Li3B2N2 [Immm]; r2SCAN+rVV10; shear elastic modulus 73 GPa; Young's modulus 183 GPa
Ca16La7Sb8AsO48 [P1]; r2SCANh; net spin moment 0.00 μB/atom
La4RhTe3 [P2/c]; r2SCAN+rVV10; average surface energy of the equilibrium crystal shape 0.69 J/m2; area fraction of the dominant facet family in the Wulff shape 40 %; flatness of the Wulff construction 1.01; crystal elongation from the Wulff construction 1.09; Wulff shape sphericity Ψ 0.88; energy of formation of a 5 nm nanocrystal -1.355 eV/atom
NaCu2AsS4 [I-42m]; HSE06+D3; volume 19.3 Å^3/atom
VW2CoB3 [Cmcm]; DFT (r2SCAN); net spin moment 0.00 μB/atom
Li4BaSrCaSi2N6 [C2]; hybrid DFT (HSE06); calculated direct band gap 3.19 eV; calculated fundamental gap including spin–orbit effects 3.15 eV
Li9Ta11N16 [R-3m]; DFT (r2SCAN); enthalpy of formation -1.16 eV/atom
NiGeTeO6 [P312]; r2SCAN+U; net spin moment 0.00 μB/atom
CeTh3O8 [Pmmm]; hybrid DFT (HSE06); calculated direct band gap 3.46 eV
Ca3Au2Se2 [P-3m1]; DFT (r2SCAN); mass per unit volume 6.12 g/cm³; energy relative to competing phases 154 meV atom⁻¹; cohesion energy 4.09 eV/atom
PbSnI6 [P-3m1]; r2SCAN+rVV10; bulk elastic modulus 8 GPa
ScNb2O6 [P21/c]; DFT (r2SCAN) (remark: the magnetic order is undecided); maximum atomic magnetic moment μ_max 0.22 μ_B; net magnetization 0.10 T; magnitude of the spin polarisation of the Fermi-level density of states 68 %; FM stabilisation energy against the most favourable competing order 3 meV per magnetic atom
La4CuGaAs2F2 [C2/m]; DFT (r2SCAN); enthalpy of formation -2.07 eV/atom
Fe2VSi [Ama2]; DFT (r2SCAN); enthalpy of formation -0.24 eV/atom
MgBeAl2Si2N6 [Pc]; DFT (r2SCAN); enthalpy of formation -1.42 eV/atom
Pr2Ni17 [P6_3/mmc]; DFT (r2SCAN); volume 12.7 Å^3/atom
In2HfN2 [P-3m1]; hybrid DFT (HSE06); calculated direct band gap 1.13 eV; calculated fundamental gap including spin–orbit effects 0.90 eV
olivine-type Ca2SnS4; hybrid DFT (HSE06); calculated direct band gap 3.44 eV
Ta29AsN50 [Cm], (111) surface; DFT (r2SCAN); surface energy 1.73 J/m2
In2Ti4N5 [R-3m]; DFT (r2SCAN); mass per unit volume 6.05 g/cm³; energy relative to competing phases 52 meV atom⁻¹; cohesion energy 5.71 eV/atom; D(EF) 0.27 per eV per atom
ZnAl2P2S [P3m1]; hybrid DFT (HSE06); m*_DOS,h (HSE06) 1.35 m_0; Nv*K* for holes (HSE06) 1.4; HSE06 hole effective mass along the lightest direction 0.74 m_0; minimum vertical separation between the two highest valence bands near the VBM (HSE06) 0.04 eV; assured valence-band Fermi surface complexity factor Nv*K* from HSE06 1.4; assured hole density-of-states effective mass (HSE06) 1.35 m_0
MgAl10O16 [R3m]; DFT (r2SCAN); volume 9.3 Å^3/atom
Ba15LaAcSn15O48 [P1]; B3LYP; mass per unit volume 6.95 g/cm³; energy relative to competing phases 26 meV atom⁻¹
Ca3Ag3Mg4F17 [Pmc2_1], ion: Mn2+; r2SCAN+U, scaled to measurement; photoluminescence (PL) emission energy of divalent manganese from r2SCAN with a Hubbard U correction 2.40 eV